- PtCaSiGe2 (I4mm), (100) face, 8.7 Å film: LDA (remark: doubtful: it includes the strain energy of another functional's geometry) surface energy σ 1.04 J/m^2
- Al3ZnBa, film, in (100) orientation,, about 13 Å thick: HSE06 (remark: doubtful) density of states N(E) averaged over approximately E_F ± 0.2 eV 0.379 states/eV per atom
- Co3Mn (I4/mmm), (100) face, 3.5 Å film: r2SCAN (remark: doubtful: it includes the strain energy of another functional's geometry) surface energy σ 1.78 J/m^2
- Zr7Te (Fm-3m), Vac_{Te}[0] center, 32-atom cell, Zr-rich: HSE06 (remark: doubtful: it includes the strain energy of another functional's geometry) formation energy E_f 3.71 eV
- SrPt4As6 (C2/c), Sn substituting for As (site 2 of 3), 1 in 24: PBEsol substitution energy E_sub 1.00 eV
- AgInSeTe (Cc), (010) surface, 13.3 Å film: TASK ionisation energy 5.50 eV
- ZnMgC2N4 (I2_12_12_1): HSE06 electron effective mass 0.77 m₀
- TiHfGe2O8 (Pmmm), S_{O} center (next to 1 Ge and 2 Ti), 6.25% S: r2SCAN calculated largest E_g near the Fermi energy 1.124 eV, calculated energy gap between occupied and unoccupied states 1.124 eV